Formula & Symmetry & Case & Theory & Result \\
\hline
Ni$_2$CoRuSi$_8$ & #123 & - & PBE & density of states within about 0.4 eV of the Fermi level 0.323 states/eV per atom \\
Hg$_2$Sr$_2$CTe & #174 & at p = 1.5 GPa & SCAN & density of states within about 0.4 eV of the Fermi level 0.244 states/eV per atom \\
Ni$_3$Co$_4$Fe$_7$ & #123 & at p = 8 GPa & PBEsol & density of states within about 0.4 eV of the Fermi level 1.059 states/eV per atom; spin polarisation near the Fermi level -66.04 %; largest spin moment on one atom 2.668 μB \\
V$_2$WHfS$_8$ & #10 & - & revPBE & density of states within about 0.4 eV of the Fermi level 0.648 states/eV per atom \\